Computed values

- CrVNbN3 (I4mm): r²SCAN net magnetization 0.70 μB/atom
- Mg2Au2Ga intermetallic (P4/mbm, tetragonal): PET-MAD-S 1.6 (machine-learned potential) (remark: without LO-TO splitting) highest optical phonon frequency at Γ 278 cm⁻¹
- C18H10Cl2N2O4 (P21/c, monoclinic): r²SCAN+D3(BJ) (remark: doubtful: two programs disagree under rVV10) b lattice parameter 3.746 Å
- WSeS (C2/m): PET-OMAD-S+D3(BJ) (machine-learned potential) atomic volume 17.7 Å^3/atom